Calculated properties

Formula & Space group & Method & Calculated band gap Eg [eV] \\
\hline
monoclinic Fe₂Pt₆Rh & C2/m & DFT (r2SCAN) & 0.00 \\
orthorhombic Ca₃S₂Se & Immm & hybrid DFT (HSE06) & 3.18 \\